Relaxed structures from a DFT study of the reaction SiCl3* → SiCl2* + Cl* (decomposition of an adsorbed fragment; the group's Cl moves to a surface Si atom that is two bonds from its site, and its Si atom bonds to a surface Si atom that is bonded to its site) at two neighbouring rebonded atoms at a step's foot (Si-SiCl3 and Si-Cl) on otherwise clean Si(001)-2×1 with rebonded SB steps

They can include metastable forms and reference structures, such as a clean host or a free molecule. Learned potentials proposed many of the starting structures, and made any amorphous part.

A slab (Cl4H64Si205, net moment 2 μB), relaxed in r2SCAN+rVV10 with the first 128 atoms held:
273
Lattice="15.3748 0 0 0 30.7495 0 0 0 25" pbc="T T F"
H 1.922 0.789 6
H 5.766 0.789 6
H 9.609 0.789 6
H 13.453 0.789 6
H 1.922 3.055 6
H 5.766 3.055 6
H 9.609 3.055 6
H 13.453 3.055 6
H 1.922 4.633 6
H 5.766 4.633 6
H 9.609 4.633 6
H 13.453 4.633 6
H 1.922 6.899 6
H 5.766 6.899 6
H 9.609 6.899 6
H 13.453 6.899 6
H 1.922 8.476 6
H 5.766 8.476 6
H 9.609 8.476 6
H 13.453 8.476 6
H 1.922 10.742 6
H 5.766 10.742 6
H 9.609 10.742 6
H 13.453 10.742 6
H 1.922 12.32 6
H 5.766 12.32 6
H 9.609 12.32 6
H 13.453 12.32 6
H 1.922 14.586 6
H 5.766 14.586 6
H 9.609 14.586 6
H 13.453 14.586 6
H 1.922 16.164 6
H 5.766 16.164 6
H 9.609 16.164 6
H 13.453 16.164 6
H 1.922 18.43 6
H 5.766 18.43 6
H 9.609 18.43 6
H 13.453 18.43 6
H 1.922 20.007 6
H 5.766 20.007 6
H 9.609 20.007 6
H 13.453 20.007 6
H 1.922 22.273 6
H 5.766 22.273 6
H 9.609 22.273 6
H 13.453 22.273 6
H 1.922 23.851 6
H 5.766 23.851 6
H 9.609 23.851 6
H 13.453 23.851 6
H 1.922 26.117 6
H 5.766 26.117 6
H 9.609 26.117 6
H 13.453 26.117 6
H 1.922 27.695 6
H 5.766 27.695 6
H 9.609 27.695 6
H 13.453 27.695 6
H 1.922 29.961 6
H 5.766 29.961 6
H 9.609 29.961 6
H 13.453 29.961 6
Si 1.922 1.922 6.968
Si 5.766 1.922 6.968
Si 9.609 1.922 6.968
Si 13.453 1.922 6.968
Si 1.922 5.766 6.968
Si 5.766 5.766 6.968
Si 9.609 5.766 6.968
Si 13.453 5.766 6.968
Si 1.922 9.609 6.968
Si 5.766 9.609 6.968
Si 9.609 9.609 6.968
Si 13.453 9.609 6.968
Si 1.922 13.453 6.968
Si 5.766 13.453 6.968
Si 9.609 13.453 6.968
Si 13.453 13.453 6.968
Si 1.922 17.297 6.968
Si 5.766 17.297 6.968
Si 9.609 17.297 6.968
Si 13.453 17.297 6.968
Si 1.922 21.14 6.968
Si 5.766 21.14 6.968
Si 9.609 21.14 6.968
Si 13.453 21.14 6.968
Si 1.922 24.984 6.968
Si 5.766 24.984 6.968
Si 9.609 24.984 6.968
Si 13.453 24.984 6.968
Si 1.922 28.828 6.968
Si 5.766 28.828 6.968
Si 9.609 28.828 6.968
Si 13.453 28.828 6.968
Si 0 1.922 8.327
Si 3.844 1.922 8.327
Si 7.687 1.922 8.327
Si 11.531 1.922 8.327
Si 0 5.766 8.327
Si 3.844 5.766 8.327
Si 7.687 5.766 8.327
Si 11.531 5.766 8.327
Si 0 9.609 8.327
Si 3.844 9.609 8.327
Si 7.687 9.609 8.327
Si 11.531 9.609 8.327
Si 0 13.453 8.327
Si 3.844 13.453 8.327
Si 7.687 13.453 8.327
Si 11.531 13.453 8.327
Si 0 17.297 8.327
Si 3.844 17.297 8.327
Si 7.687 17.297 8.327
Si 11.531 17.297 8.327
Si 0 21.14 8.327
Si 3.844 21.14 8.327
Si 7.687 21.14 8.327
Si 11.531 21.14 8.327
Si 0 24.984 8.327
Si 3.844 24.984 8.327
Si 7.687 24.984 8.327
Si 11.531 24.984 8.327
Si 0 28.828 8.327
Si 3.844 28.828 8.327
Si 7.687 28.828 8.327
Si 11.531 28.828 8.327
Si 0.004 3.845 9.628
Si 3.858 3.847 9.641
Si 7.687 3.842 9.615
Si 11.535 3.843 9.632
Si 3.828 11.532 9.589
Si 7.697 11.531 9.589
Si 11.529 11.515 9.635
Si 15.367 11.515 9.64
Si 3.861 26.914 9.616
Si 7.668 26.914 9.614
Si 11.551 26.913 9.614
Si 15.357 26.914 9.616
Si 3.858 15.38 9.669
Si 7.671 15.38 9.668
Si 11.55 15.375 9.677
Si 15.352 15.376 9.677
Si 3.87 19.218 9.715
Si 7.659 19.218 9.715
Si 11.559 19.217 9.716
Si 15.346 19.217 9.717
Si 3.863 23.06 9.673
Si 7.666 23.06 9.673
Si 11.552 23.059 9.673
Si 15.354 23.06 9.673
Si 0.007 7.719 9.802
Si 3.834 7.705 9.778
Si 7.696 7.706 9.773
Si 11.524 7.72 9.799
Si 0.001 30.725 9.785
Si 3.842 30.724 9.783
Si 7.689 30.723 9.78
Si 11.534 30.723 9.782
Si 5.763 11.651 10.834
Si 9.601 3.835 10.931
Si 1.938 11.449 10.924
Si 9.584 11.44 10.92
Si 9.61 26.941 10.868
Si 1.922 26.954 10.874
Si 1.927 3.848 10.951
Si 13.458 3.847 10.955
Si 5.789 3.861 10.963
Si 13.445 11.563 10.967
Si 9.606 15.349 10.971
Si 1.921 15.355 10.97
Si 1.921 19.21 11.022
Si 9.609 19.212 11.02
Si 1.921 23.082 10.966
Si 9.609 23.069 10.965
Si 5.766 26.868 10.961
Si 13.453 26.866 10.961
Si 13.45 15.408 11.089
Si 5.766 15.452 11.06
Si 5.764 23.023 11.081
Si 13.453 23.017 11.082
Si 5.768 7.746 11.175
Si 9.592 7.752 11.248
Si 13.451 7.77 11.236
Si 5.764 19.227 11.182
Si 13.452 19.211 11.187
Si 1.922 30.688 11.224
Si 5.766 30.662 11.213
Si 9.612 30.672 11.213
Si 13.454 30.668 11.224
Si 1.937 7.76 11.26
Si 1.923 13.37 12.187
Si 9.6 13.358 12.19
Si 1.922 25.062 12.186
Si 9.609 25.052 12.181
Si 5.759 9.887 12.283
Si 5.768 13.484 12.29
Si 1.921 17.254 12.33
Si 9.605 17.252 12.322
Si 1.921 21.178 12.309
Si 9.608 21.171 12.319
Si 5.766 24.985 12.349
Si 13.452 24.982 12.349
Si 1.922 1.999 12.428
Si 5.783 1.977 12.412
Si 9.598 1.981 12.409
Si 13.458 1.986 12.428
Si 1.935 5.688 12.443
Si 9.597 5.671 12.407
Si 13.452 5.701 12.439
Si 13.439 13.445 12.364
Si 5.802 5.711 12.457
Si 1.922 28.631 12.52
Si 5.767 28.605 12.539
Si 9.61 28.618 12.516
Si 13.452 28.604 12.541
Si 1.971 9.801 12.632
Si 9.53 9.791 12.623
Si 13.45 9.839 12.551
Si 5.764 17.278 12.567
Si 13.448 17.254 12.577
Si 5.765 21.178 12.565
Si 13.452 21.169 12.566
Si 3.861 2.678 13.526
Si 11.523 2.677 13.524
Si 11.52 5 13.54
Si 3.822 13.084 13.532
Si 7.704 13.07 13.546
Si 7.689 2.611 13.585
Si 0.001 2.678 13.557
Si 0.002 5.01 13.558
Si 3.867 5.001 13.552
Si 7.718 5.001 13.638
Si 0.05 13.06 13.58
Si 11.462 13.061 13.589
Si 0.048 25.378 13.568
Si 3.796 25.38 13.569
Si 7.74 25.368 13.566
Si 11.479 25.366 13.567
Si 0.012 10.597 13.73
Si 3.999 10.627 13.712
Si 7.502 10.596 13.744
Si 11.495 10.57 13.749
Si 7.703 27.844 13.686
Si 11.516 27.842 13.687
Si 0.014 27.851 13.686
Si 3.831 27.853 13.686
Si 0.102 17.136 13.835
Si 3.745 17.149 13.829
Si 11.417 17.148 13.833
Si 7.786 17.159 13.826
Si 0.107 21.278 13.812
Si 3.734 21.277 13.811
Si 7.791 21.284 13.823
Si 11.426 21.279 13.824
Si 0.777 23.41 14.716
Si 3.062 23.41 14.709
Si 8.459 23.409 14.748
Si 10.758 23.407 14.747
Si 0.789 15.013 14.753
Si 3.097 15.02 14.752
Si 8.426 15.027 14.752
Si 10.726 15.026 14.762
Si 0.794 19.208 14.783
Si 3.062 19.212 14.803
Si 8.461 19.222 14.826
Si 10.747 19.218 14.824
Si 5.717 10.088 15.297
Cl 7.887 5.592 15.622
Cl 5.59 8.062 15.664
Cl 11.527 9.897 15.715
Cl 5.731 11.082 17.104

A slab (Cl4H64Si205), relaxed in r2SCAN+rVV10 with the first 128 atoms held:
273
Lattice="15.3748 0 0 0 30.7495 0 0 0 25" pbc="T T F"
H 1.922 0.789 6
H 5.766 0.789 6
H 9.609 0.789 6
H 13.453 0.789 6
H 1.922 3.055 6
H 5.766 3.055 6
H 9.609 3.055 6
H 13.453 3.055 6
H 1.922 4.633 6
H 5.766 4.633 6
H 9.609 4.633 6
H 13.453 4.633 6
H 1.922 6.899 6
H 5.766 6.899 6
H 9.609 6.899 6
H 13.453 6.899 6
H 1.922 8.476 6
H 5.766 8.476 6
H 9.609 8.476 6
H 13.453 8.476 6
H 1.922 10.742 6
H 5.766 10.742 6
H 9.609 10.742 6
H 13.453 10.742 6
H 1.922 12.32 6
H 5.766 12.32 6
H 9.609 12.32 6
H 13.453 12.32 6
H 1.922 14.586 6
H 5.766 14.586 6
H 9.609 14.586 6
H 13.453 14.586 6
H 1.922 16.164 6
H 5.766 16.164 6
H 9.609 16.164 6
H 13.453 16.164 6
H 1.922 18.43 6
H 5.766 18.43 6
H 9.609 18.43 6
H 13.453 18.43 6
H 1.922 20.007 6
H 5.766 20.007 6
H 9.609 20.007 6
H 13.453 20.007 6
H 1.922 22.273 6
H 5.766 22.273 6
H 9.609 22.273 6
H 13.453 22.273 6
H 1.922 23.851 6
H 5.766 23.851 6
H 9.609 23.851 6
H 13.453 23.851 6
H 1.922 26.117 6
H 5.766 26.117 6
H 9.609 26.117 6
H 13.453 26.117 6
H 1.922 27.695 6
H 5.766 27.695 6
H 9.609 27.695 6
H 13.453 27.695 6
H 1.922 29.961 6
H 5.766 29.961 6
H 9.609 29.961 6
H 13.453 29.961 6
Si 1.922 1.922 6.968
Si 5.766 1.922 6.968
Si 9.609 1.922 6.968
Si 13.453 1.922 6.968
Si 1.922 5.766 6.968
Si 5.766 5.766 6.968
Si 9.609 5.766 6.968
Si 13.453 5.766 6.968
Si 1.922 9.609 6.968
Si 5.766 9.609 6.968
Si 9.609 9.609 6.968
Si 13.453 9.609 6.968
Si 1.922 13.453 6.968
Si 5.766 13.453 6.968
Si 9.609 13.453 6.968
Si 13.453 13.453 6.968
Si 1.922 17.297 6.968
Si 5.766 17.297 6.968
Si 9.609 17.297 6.968
Si 13.453 17.297 6.968
Si 1.922 21.14 6.968
Si 5.766 21.14 6.968
Si 9.609 21.14 6.968
Si 13.453 21.14 6.968
Si 1.922 24.984 6.968
Si 5.766 24.984 6.968
Si 9.609 24.984 6.968
Si 13.453 24.984 6.968
Si 1.922 28.828 6.968
Si 5.766 28.828 6.968
Si 9.609 28.828 6.968
Si 13.453 28.828 6.968
Si 0 1.922 8.327
Si 3.844 1.922 8.327
Si 7.687 1.922 8.327
Si 11.531 1.922 8.327
Si 0 5.766 8.327
Si 3.844 5.766 8.327
Si 7.687 5.766 8.327
Si 11.531 5.766 8.327
Si 0 9.609 8.327
Si 3.844 9.609 8.327
Si 7.687 9.609 8.327
Si 11.531 9.609 8.327
Si 0 13.453 8.327
Si 3.844 13.453 8.327
Si 7.687 13.453 8.327
Si 11.531 13.453 8.327
Si 0 17.297 8.327
Si 3.844 17.297 8.327
Si 7.687 17.297 8.327
Si 11.531 17.297 8.327
Si 0 21.14 8.327
Si 3.844 21.14 8.327
Si 7.687 21.14 8.327
Si 11.531 21.14 8.327
Si 0 24.984 8.327
Si 3.844 24.984 8.327
Si 7.687 24.984 8.327
Si 11.531 24.984 8.327
Si 0 28.828 8.327
Si 3.844 28.828 8.327
Si 7.687 28.828 8.327
Si 11.531 28.828 8.327
Si 7.684 3.835 9.617
Si 15.373 3.834 9.615
Si 3.843 3.854 9.617
Si 11.529 3.854 9.617
Si 0.001 11.513 9.641
Si 3.83 11.53 9.588
Si 7.7 11.533 9.594
Si 11.532 11.517 9.638
Si 3.864 26.914 9.616
Si 7.672 26.914 9.617
Si 11.549 26.915 9.617
Si 15.356 26.914 9.614
Si 3.859 15.378 9.666
Si 7.668 15.379 9.666
Si 11.56 15.375 9.672
Si 15.359 15.374 9.676
Si 3.871 19.219 9.714
Si 7.66 19.217 9.716
Si 11.557 19.215 9.719
Si 15.346 19.216 9.717
Si 3.864 23.06 9.673
Si 7.667 23.06 9.674
Si 11.549 23.06 9.675
Si 15.352 23.059 9.674
Si 0.007 7.713 9.812
Si 3.833 7.708 9.775
Si 7.698 7.698 9.784
Si 11.525 7.721 9.799
Si -0.001 30.723 9.784
Si 3.843 30.732 9.796
Si 7.687 30.724 9.784
Si 11.529 30.733 9.797
Si 5.762 11.648 10.832
Si 1.92 3.84 10.939
Si 9.607 3.847 10.94
Si 13.452 3.845 10.941
Si 5.763 3.853 10.945
Si 1.946 11.439 10.929
Si 9.59 11.45 10.931
Si 1.922 26.951 10.869
Si 9.611 26.962 10.877
Si 13.453 11.555 10.965
Si 1.927 15.346 10.972
Si 9.612 15.349 10.953
Si 1.922 19.212 11.019
Si 9.608 19.201 11.029
Si 1.921 23.073 10.966
Si 9.607 23.081 10.971
Si 5.767 26.876 10.963
Si 13.454 26.873 10.962
Si 5.761 15.444 11.057
Si 13.46 15.405 11.084
Si 5.765 23.025 11.082
Si 13.45 23.019 11.083
Si 5.761 7.734 11.177
Si 13.448 7.753 11.245
Si 5.765 19.225 11.179
Si 13.453 19.206 11.188
Si 1.915 30.7 11.231
Si 5.771 30.689 11.232
Si 9.601 30.71 11.233
Si 13.458 30.69 11.231
Si 1.942 7.739 11.266
Si 9.601 7.738 11.26
Si 1.939 13.358 12.198
Si 9.604 13.379 12.19
Si 1.921 25.059 12.179
Si 9.609 25.066 12.186
Si 5.769 9.882 12.277
Si 5.772 13.477 12.291
Si 9.606 17.236 12.321
Si 1.925 17.251 12.32
Si 1.921 21.173 12.318
Si 9.609 21.172 12.317
Si 5.765 24.989 12.349
Si 13.453 24.986 12.349
Si 13.454 13.441 12.355
Si 1.809 2.006 12.458
Si 5.871 2.005 12.455
Si 9.497 2.017 12.462
Si 13.555 2.005 12.457
Si 2.031 5.667 12.464
Si 5.66 5.698 12.464
Si 9.713 5.673 12.466
Si 13.346 5.683 12.463
Si 1.919 28.63 12.518
Si 5.766 28.615 12.543
Si 9.605 28.642 12.52
Si 13.455 28.615 12.539
Si 1.987 9.787 12.638
Si 9.547 9.79 12.62
Si 13.457 9.834 12.553
Si 13.452 17.246 12.576
Si 5.764 17.272 12.557
Si 5.763 21.176 12.565
Si 13.455 21.165 12.564
Si 3.842 2.895 13.184
Si 11.529 2.904 13.193
Si 7.681 4.791 13.201
Si 15.373 4.783 13.197
Si 3.837 13.067 13.55
Si 0.06 13.058 13.581
Si 7.71 13.084 13.551
Si 11.477 13.072 13.579
Si 0.052 25.369 13.567
Si 3.79 25.371 13.565
Si 7.737 25.375 13.57
Si 11.484 25.387 13.57
Si 0.024 10.591 13.73
Si 4.025 10.594 13.736
Si 7.528 10.611 13.72
Si 11.503 10.582 13.748
Si 0.014 27.845 13.684
Si 3.828 27.849 13.685
Si 7.701 27.851 13.686
Si 11.517 27.866 13.687
Si 0.11 17.143 13.829
Si 7.782 17.102 13.807
Si 11.421 17.094 13.83
Si 3.745 17.159 13.822
Si 11.427 21.245 13.816
Si 0.105 21.278 13.823
Si 3.738 21.282 13.823
Si 7.791 21.276 13.817
Si 7.679 2.56 13.911
Si 15.37 2.554 13.908
Si 3.848 5.116 13.905
Si 11.532 5.13 13.913
Si 3.098 15.025 14.739
Si 8.503 19.18 14.711
Si 0.777 23.408 14.739
Si 3.074 23.41 14.749
Si 8.451 23.405 14.734
Si 10.729 23.396 14.651
Si 0.797 15.018 14.752
Si 0.79 19.214 14.81
Si 3.075 19.219 14.832
Si 10.758 19.17 14.806
Si 8.369 14.986 14.891
Si 10.782 14.986 14.853
Si 5.792 10.022 15.279
Cl 5.821 7.963 15.528
Cl 11.531 9.925 15.718
Cl 7.652 15.005 16.84
Cl 5.795 10.902 17.14

A slab (Cl4H64Si205, net moment 2 μB), relaxed in r2SCAN+rVV10 with the first 128 atoms held:
273
Lattice="15.3748 0 0 0 30.7495 0 0 0 25" pbc="T T F"
H 1.922 0.789 6
H 5.766 0.789 6
H 9.609 0.789 6
H 13.453 0.789 6
H 1.922 3.055 6
H 5.766 3.055 6
H 9.609 3.055 6
H 13.453 3.055 6
H 1.922 4.633 6
H 5.766 4.633 6
H 9.609 4.633 6
H 13.453 4.633 6
H 1.922 6.899 6
H 5.766 6.899 6
H 9.609 6.899 6
H 13.453 6.899 6
H 1.922 8.476 6
H 5.766 8.476 6
H 9.609 8.476 6
H 13.453 8.476 6
H 1.922 10.742 6
H 5.766 10.742 6
H 9.609 10.742 6
H 13.453 10.742 6
H 1.922 12.32 6
H 5.766 12.32 6
H 9.609 12.32 6
H 13.453 12.32 6
H 1.922 14.586 6
H 5.766 14.586 6
H 9.609 14.586 6
H 13.453 14.586 6
H 1.922 16.164 6
H 5.766 16.164 6
H 9.609 16.164 6
H 13.453 16.164 6
H 1.922 18.43 6
H 5.766 18.43 6
H 9.609 18.43 6
H 13.453 18.43 6
H 1.922 20.007 6
H 5.766 20.007 6
H 9.609 20.007 6
H 13.453 20.007 6
H 1.922 22.273 6
H 5.766 22.273 6
H 9.609 22.273 6
H 13.453 22.273 6
H 1.922 23.851 6
H 5.766 23.851 6
H 9.609 23.851 6
H 13.453 23.851 6
H 1.922 26.117 6
H 5.766 26.117 6
H 9.609 26.117 6
H 13.453 26.117 6
H 1.922 27.695 6
H 5.766 27.695 6
H 9.609 27.695 6
H 13.453 27.695 6
H 1.922 29.961 6
H 5.766 29.961 6
H 9.609 29.961 6
H 13.453 29.961 6
Si 1.922 1.922 6.968
Si 5.766 1.922 6.968
Si 9.609 1.922 6.968
Si 13.453 1.922 6.968
Si 1.922 5.766 6.968
Si 5.766 5.766 6.968
Si 9.609 5.766 6.968
Si 13.453 5.766 6.968
Si 1.922 9.609 6.968
Si 5.766 9.609 6.968
Si 9.609 9.609 6.968
Si 13.453 9.609 6.968
Si 1.922 13.453 6.968
Si 5.766 13.453 6.968
Si 9.609 13.453 6.968
Si 13.453 13.453 6.968
Si 1.922 17.297 6.968
Si 5.766 17.297 6.968
Si 9.609 17.297 6.968
Si 13.453 17.297 6.968
Si 1.922 21.14 6.968
Si 5.766 21.14 6.968
Si 9.609 21.14 6.968
Si 13.453 21.14 6.968
Si 1.922 24.984 6.968
Si 5.766 24.984 6.968
Si 9.609 24.984 6.968
Si 13.453 24.984 6.968
Si 1.922 28.828 6.968
Si 5.766 28.828 6.968
Si 9.609 28.828 6.968
Si 13.453 28.828 6.968
Si 0 1.922 8.327
Si 3.844 1.922 8.327
Si 7.687 1.922 8.327
Si 11.531 1.922 8.327
Si 0 5.766 8.327
Si 3.844 5.766 8.327
Si 7.687 5.766 8.327
Si 11.531 5.766 8.327
Si 0 9.609 8.327
Si 3.844 9.609 8.327
Si 7.687 9.609 8.327
Si 11.531 9.609 8.327
Si 0 13.453 8.327
Si 3.844 13.453 8.327
Si 7.687 13.453 8.327
Si 11.531 13.453 8.327
Si 0 17.297 8.327
Si 3.844 17.297 8.327
Si 7.687 17.297 8.327
Si 11.531 17.297 8.327
Si 0 21.14 8.327
Si 3.844 21.14 8.327
Si 7.687 21.14 8.327
Si 11.531 21.14 8.327
Si 0 24.984 8.327
Si 3.844 24.984 8.327
Si 7.687 24.984 8.327
Si 11.531 24.984 8.327
Si 0 28.828 8.327
Si 3.844 28.828 8.327
Si 7.687 28.828 8.327
Si 11.531 28.828 8.327
Si 0 3.834 9.617
Si 7.687 3.832 9.615
Si 3.842 3.853 9.616
Si 11.531 3.853 9.616
Si 3.893 11.524 9.631
Si 7.666 11.52 9.63
Si 11.51 11.526 9.635
Si 15.347 11.53 9.606
Si 3.863 26.915 9.616
Si 7.669 26.915 9.614
Si 11.553 26.915 9.614
Si 15.361 26.915 9.615
Si 3.862 15.379 9.677
Si 7.668 15.374 9.689
Si 11.547 15.378 9.681
Si 15.354 15.375 9.683
Si 3.871 19.221 9.713
Si 7.661 19.221 9.715
Si 11.571 19.224 9.708
Si 15.357 19.221 9.713
Si 3.865 23.062 9.672
Si 7.668 23.062 9.672
Si 11.559 23.062 9.67
Si 15.361 23.062 9.671
Si 3.822 7.698 9.759
Si 7.685 7.696 9.79
Si 11.543 7.7 9.763
Si 15.369 7.698 9.787
Si 0.001 30.725 9.783
Si 3.844 30.733 9.796
Si 7.688 30.724 9.784
Si 11.531 30.733 9.795
Si 1.923 11.486 10.841
Si 1.921 3.844 10.941
Si 5.765 3.83 10.938
Si 9.608 3.831 10.938
Si 13.452 3.846 10.941
Si 9.571 11.466 10.937
Si 13.438 11.583 10.944
Si 1.924 26.963 10.875
Si 9.611 26.956 10.865
Si 5.798 11.544 11.021
Si 1.925 15.351 10.978
Si 9.612 15.355 10.995
Si 1.927 19.211 11.026
Si 9.622 19.238 11.004
Si 1.926 23.087 10.968
Si 9.616 23.086 10.956
Si 5.767 26.878 10.96
Si 13.458 26.88 10.959
Si 5.757 15.409 11.096
Si 13.447 15.418 11.093
Si 5.765 23.03 11.078
Si 13.462 23.032 11.077
Si 1.915 7.718 11.215
Si 5.723 7.7 11.189
Si 9.641 7.69 11.194
Si 13.447 7.744 11.223
Si 5.763 19.226 11.18
Si 13.466 19.232 11.175
Si 1.916 30.708 11.231
Si 5.772 30.688 11.231
Si 9.604 30.703 11.23
Si 13.46 30.692 11.23
Si 1.931 13.357 12.183
Si 1.926 25.07 12.186
Si 9.616 25.068 12.179
Si 9.591 13.371 12.25
Si 1.931 17.253 12.334
Si 9.63 17.291 12.313
Si 1.929 21.181 12.312
Si 9.623 21.195 12.311
Si 5.769 24.995 12.347
Si 13.46 24.996 12.345
Si 5.746 13.454 12.402
Si 13.424 13.451 12.368
Si 1.813 2.012 12.459
Si 5.871 1.998 12.46
Si 9.499 2.005 12.462
Si 13.558 2.004 12.457
Si 2.027 5.674 12.461
Si 5.65 5.667 12.451
Si 9.72 5.66 12.453
Si 13.344 5.685 12.461
Si 5.717 9.719 12.517
Si 9.623 9.707 12.508
Si 1.886 9.802 12.454
Si 13.455 9.839 12.492
Si 1.921 28.643 12.518
Si 5.769 28.618 12.538
Si 9.61 28.636 12.513
Si 13.458 28.621 12.537
Si 5.77 17.279 12.573
Si 13.47 17.284 12.559
Si 5.77 21.186 12.563
Si 13.465 21.188 12.559
Si 3.843 2.9 13.19
Si 11.531 2.899 13.19
Si 7.683 4.786 13.187
Si 15.371 4.787 13.194
Si 3.77 13.01 13.609
Si 0.045 13.054 13.557
Si 11.465 13.064 13.632
Si 0.053 25.385 13.569
Si 3.8 25.391 13.568
Si 7.743 25.398 13.559
Si 11.488 25.39 13.559
Si 3.775 10.49 13.7
Si 11.532 10.516 13.721
Si 0.005 10.585 13.672
Si 7.731 13.497 13.679
Si 0.016 27.857 13.682
Si 3.832 27.866 13.686
Si 7.705 27.862 13.682
Si 11.52 27.862 13.681
Si 7.669 9.751 13.82
Si 0.107 17.141 13.83
Si 3.749 17.135 13.841
Si 11.454 17.225 13.817
Si 7.811 17.356 13.814
Si 0.115 21.284 13.813
Si 3.742 21.285 13.814
Si 11.443 21.324 13.812
Si 7.801 21.36 13.807
Si 7.684 2.557 13.911
Si 15.371 2.559 13.907
Si 3.843 5.126 13.911
Si 11.531 5.125 13.909
Si 3.054 15.001 14.748
Si 0.784 23.417 14.713
Si 3.068 23.42 14.706
Si 0.755 15.009 14.754
Si 10.776 15.12 14.755
Si 0.793 19.212 14.786
Si 3.056 19.211 14.782
Si 10.785 19.283 14.848
Si 10.781 23.443 14.761
Si 8.471 23.461 14.751
Si 8.482 15.362 14.872
Si 8.48 19.355 14.862
Si 7.672 11.68 15.132
Cl 3.569 9.616 15.573
Cl 11.732 9.623 15.585
Cl 5.992 11.902 16.31
Cl 9.269 11.8 16.429
